Computed values

With PBEsol, we obtain for the strontium platinum silver nitride Sr₂PtAgN [P4/mmm] a volume of 22 Å³ per atom.
Calculations on intermetallic Al₄AuCu [I422] with LDA yield a computed band gap of 0.0 eV.